* Zr-doped rutile TiO2 (1 Zr replacing Ti in 8 formula units), stress-free, space group C2/m, the ideal rutile cell's axes a ≤ b, single domain at 0 K and fixed strain: DFT (PBEsol) (remark: the same calculation in r2SCAN+rVV10 missed its lab check; undoped rutile TiO2 comes out much too soft) smallest principal static dielectric constant ε_s,min 152, intermediate principal component of the diagonalized static dielectric tensor 233, largest principal zero-frequency dielectric constant 330